Simulation summary

DFT (r2SCAN) gives Ti2FeNiSn2 (P-4m2) a bulk modulus B of 118 GPa. DFT (r2SCAN) gives Zr4O5N2 (C2/c) a bulk modulus B of 223 GPa. DFT (r2SCAN) gives BaLaScZrO6 (Pmc21) a bulk modulus B of 159 GPa. DFT (r2SCAN) predicts that KBiTi2O6 (Pma2) has a bulk modulus B of 62 GPa.